Simulation summary

bixbyite In2O3 (space group Ia-3, No. 206), germanium–fluorine defect pair (Ge_In–F_i), charge +1, spin 1/2, on the In site with 6 O at a mean 2.18 Å, about C1 symmetry, nucleus: In with 6 O at 2.12 to 2.28 Å, 3.55 Å from the atom with the most spin by r2SCAN on HSE06 geometries (remark: a lower, rearranged state exists; the isotropic part lacks core polarization) => indium-115 isotropic HFC constant -17.5 MHz, b(¹¹⁵In) (A∥ = a + 2b) -0.76 MHz
ZnGaInO4 (space group P2/m, No. 10), nitrogen–vacancy defect pair (N_O–V_O), Ga and Zn ordered in rows, charge 0, spin 1/2, on the O site with 2 Ga and 2 Zn at a mean 1.99 Å and the O site with 2 Ga and 2 Zn at a mean 2.03 Å, about C1 symmetry, nucleus: In with 6 O at 2.16 to 2.24 Å, 4.85 Å from the atom with the most spin by r2SCAN on HSE06 geometries (remark: this charge is never the stable one; the isotropic part lacks core polarization) => indium-115 isotropic HFC constant 50.2 MHz, b(¹¹⁵In) (A∥ = a + 2b) 0.49 MHz